Calculated properties

| Compound | Symmetry | Case | Functional | Remark | Result |
|---|---|---|---|---|---|
| α-aluminum oxide | R-3c | lanthanum-yttrium pair (La_Al–Y_Al), charge -1, spin 1/2, about C1 symmetry, nucleus: Y with 7 O at 2.08 to 3.04 Å, part of the defect and with the most spin | r²SCAN on HSE06 geometries | - | site spin magnetisation (Voronoi-cell integration) 0.297 electrons |
| rutile stannic oxide | P42/mnm | aluminum-indium pair (Al_Sn–In_Sn), charge -1, spin 1/2, about Cs symmetry, nucleus: Sn with 6 O at 2.06 to 2.10 Å, 3.56 Å from the atom with the most spin | r²SCAN on HSE06 geometries | - | site spin magnetisation (Voronoi-cell integration) -0.001 electrons |
| ordered Hf0.5Zr0.5O2 | Pc | aluminum-yttrium pair (Al_Hf–Y_Hf), polar orthorhombic phase, Hf and Zr in alternate (001) planes, charge -1, spin 1/2, about C1 symmetry, nucleus: Y with 7 O at 2.14 to 2.56 Å, part of the defect, 2.56 Å from the atom with the most spin | r²SCAN on HSE06 geometries | this charge is never the stable one | site spin magnetisation (Voronoi-cell integration) 0.001 electrons |
| C | Fd-3m | Ir on C's site, charge 0, spin 1/2, about C3v symmetry, nucleus: Ir with 12 C at 1.84 to 2.58 Å, part of the defect and with the most spin | DD-PBE0 on HSE06 geometries | - | site spin magnetisation (Voronoi-cell integration) 0.293 electrons |
| hafnium orthosilicate (HfSiO4) | I41/amd | phosphorus-titanium pair (P_Si–Ti_Hf), charge -1, spin 1, about Cs symmetry, nucleus: Hf with 8 O at 2.12 to 2.31 Å, 3.6 Å from the atom with the most spin | PBEsol on HSE06 geometries | - | site spin magnetisation (Voronoi-cell integration) 0.014 electrons |
| β-Si3N4 | P63/m | Hf on Si's site next to a vacancy of N, charge 0, spin 1/2, on the N site with 3 Si at a mean 1.73 Å, about Cs symmetry, nucleus: Hf with 4 N at 2.01 to 2.74 Å, part of the defect and with the most spin | PBEsol on HSE06 geometries | - | site spin magnetisation (Voronoi-cell integration) 0.260 electrons |
| hexagonal lanthana | - | substitutional cobalt impurity at the lanthanum site (Co_La), charge +2, spin 3, about Cs symmetry, nucleus: Co with 4 O at 1.79 to 1.84 Å, part of the defect and with the most spin | HSE06 hybrid DFT | a lower, rearranged state exists | site spin magnetisation (Voronoi-cell integration) 3.240 electrons; s-projected spin magnetization within the atom's PAW sphere -0.010 electrons; p-orbital spin population in the atom's PAW sphere 0.069 electrons; integrated d spin density inside the atomic PAW sphere 3.133 electrons |
| 4H-silicon carbide | - | carbon-phosphorus pair (C_Si–P_Si), 4H polytype, charge 0, spin 1/2, on the quasi-cubic site of Si and the quasi-cubic site of Si, about C1 symmetry, nucleus: Si with 4 C at 1.88 to 1.90 Å, 2.68 Å from the atom with the most spin | r²SCAN on HSE06 geometries | this charge is never the stable one | site spin magnetisation (Voronoi-cell integration) 0.031 electrons |
| β-Ga2O3 | C2/m | Ca on Ga's site next to F on O's site, charge +1, spin 1/2, on the O site with 3 Ga at a mean 1.91 Å and the Ga site with 6 O at a mean 2.00 Å, about C1 symmetry, nucleus: F with 2 Ga at 1.90 to 2.18 Å and 1 Ca at 2.24 Å, part of the defect, 3.58 Å from the atom with the most spin | HSE06 hybrid DFT | - | site spin magnetisation (Voronoi-cell integration) 0.000 electrons |
| monoclinic ZrO2 | P21/c | Si on Zr's site next to Ti on Zr's site, charge -1, spin 1/2, about C1 symmetry, nucleus: Si with 4 O at 1.64 to 1.71 Å and 1 Ti at 2.84 Å, part of the defect, 2.84 Å from the atom with the most spin | HSE06 hybrid DFT | - | site spin magnetisation (Voronoi-cell integration) 0.001 electrons; s-projected spin magnetization within the atom's PAW sphere 0.001 electrons |
| o-hafnia | Pca21 | titanium-hydrogen pair (Ti_Hf–H_i), charge +2, spin 1/2, about C1 symmetry, nucleus: Hf with 7 O at 2.03 to 2.23 Å, 3.17 Å from the atom with the most spin | PBEsol on HSE06 geometries | the electron may be partly the host's own | site spin magnetisation (Voronoi-cell integration) -0.004 electrons |
| diamond cubic Si | Fd-3m | Se on Si's site next to interstitial F, charge 0, spin 1/2, about Cs symmetry, nucleus: F with 1 Si at 1.62 Å, part of the defect, 3.13 Å from the atom with the most spin | HSE06 hybrid DFT | probably depends on the cell's size; sensitive to the k-mesh | site spin magnetisation (Voronoi-cell integration) 0.016 electrons; p-orbital spin population in the atom's PAW sphere 0.001 electrons |